TaTi$_4$Ge$_3$ (C2/c), substitutional Al impurity at the Ge site (next to 2 Ge and 8 Ti), 1 of 12 replaced
functional: GGA-PBEsol
remark: doubtful: it relaxed to a cell whose proportions differ from the given one's by over 8%
density of states within about 0.4 eV of the Fermi level: 0.859 states/eV per atom

IrNb (101) surface (P4/mmm), thickness t = 11.4 Å
functional: HSE
remark: doubtful: the cells may differ in a second way, such as a distortion that only some of them made, so their differences needn't come from the stated change
work function: 4.32 eV

Ba$_4$AsP (101) surface (P4/mmm), thickness t = 13.2 Å
functional: WC
remark: doubtful: the pseudopotential, basis or grid may have caused an error
work function: 1.47 eV

Co$_2$Yb (Fd$\bar{3}$m), neutral Co-site vacancy, 24-atom host supercell
functional: GGA-PBEsol
mean outward shift of the defect site's first shell of neighbours: 0.051 Å
largest shift of a host atom: 0.086 Å

ZrW2O8 (P-3m1)
functional: mBEEF
remark: doubtful
hole mass (harmonic mean over directions): 3.145 m_e

Ti$_3$HfAs$_2$P$_2$ (P3m1), substitutional Se impurity at the P site (next to 6 Ti), 1 of 8 replaced
functional: GGA-PBEsol
substitution energy: 0.48 eV

CuScCaSe$_3$ (Cmcm), substitutional Pt impurity at the Cu site, 1 of 6 replaced
functional: r²SCAN
substitution energy: 1.13 eV

Ga$_2$CuAu$_4$Sr (10$\bar{1}$0) surface (R$\bar{3}$m), thickness t = 5.1 Å
functional: GGA-PBEsol
work function: 3.78 eV

Ge$_2$Si$_5$C (P3m1)
functional: AM05
density of states within about 0.4 eV of the Fermi level: 0.098 states/eV per atom

SrKSb (P6$_3$/mmc)
functional: HISS
calculated smallest direct gap: 1.351 eV
hole mass (harmonic mean over directions): 0.196 m_e

AuMgBa$_2$, film, in (110) orientation,, about 8 Å thick, orientation given in the ordered crystal's axes, with copper in place of the outermost gold
functional: HSE03
work function: 2.37 eV

wurtzite magnesium telluride, substitutional Be impurity at the Mg site, Be doping level: 12.5%
functional: GLLB-SC
calculated widest gap near the Fermi level: 4.178 eV
calculated gap between filled and empty levels: 4.178 eV
experiment: undoped MgTe (β, wurtzite, P63mc): band gap = 3.49 eV (direct)

NbHf$_2$ScO$_8$ (I$\bar{4}$), neutral Sc-on-Hf antisite (8-fold site), 24-atom host supercell
functional: GGA-PBEsol
remark: doubtful: the moment doesn't fit the electron count, so bands are partly filled on this k-mesh
net spin moment of the cell: 0.869 μB
largest spin moment on one atom: 0.078 μB

CaC2-type barium dioxide, substitutional Hf impurity at the Ba site, 1 of 16 replaced
functional: HSE
remark: doubtful: the cells may differ in a second way, such as a distortion that only some of them made, so their differences needn't come from the stated change
substitution energy: -1.22 eV

zinc-blende InP (F-43m)
functional: HSE
calculated widest gap near the Fermi level: 1.361 eV
calculated gap between filled and empty levels: 1.361 eV
experiment: band gap = 1.34 eV (298 K)

In4GaAs5 (I-4), (100) surface, 4.7 Å film
functional: MS0
remark: doubtful: it includes the strain energy of another functional's geometry
surface energy: 0.89 J/m²

V$_3$Te (Pm$\bar{3}$n)
functional: GGA-PBEsol
density of states within about 0.4 eV of the Fermi level: 0.643 states/eV per atom

V$_2$ZnO$_4$ (I4$_1$/amd), substitutional Bi impurity at the vanadium site, 1 of 8 replaced
functional: r²SCAN
remark: doubtful: it includes the strain energy of another functional's geometry
substitution energy: 5.83 eV

Y3Au2Al3 (P-62m), Pt substituting for Au, 25% Pt
functional: r²SCAN
density of states within about 0.4 eV of the Fermi level: 0.614 states/eV per atom

GaZnAu$_4$Sc$_2$ (10$\bar{1}$0) surface (R$\bar{3}$m), thickness t = 4.0 Å
functional: GGA-PBEsol
work function: 4.03 eV

Mo$_4$Se$_7$S (R3m), freestanding sheet, number of layers: 2
functional: LDA+SOC
remark: doubtful
electron affinity: 4.08 eV

Al$_6$NiIrRu$_4$ (P4mm), neutral Ru-site vacancy (site 4 of 4), 48-atom host supercell
functional: GGA-PBEsol
density of states within about 0.4 eV of the Fermi level: 0.522 states/eV per atom

Ti$_3$Hf$_4$CN$_6$ (R3m), substitutional S impurity at the N site (site 2 of 6), S doping level: 5.56%
functional: v2-sregTM
density of states within about 0.4 eV of the Fermi level: 0.352 states/eV per atom

ZnInScSe$_3$ (010) surface (P2$_1$/m), thickness t = 3.9 Å
functional: HSE
calculated smallest direct gap: 2.834 eV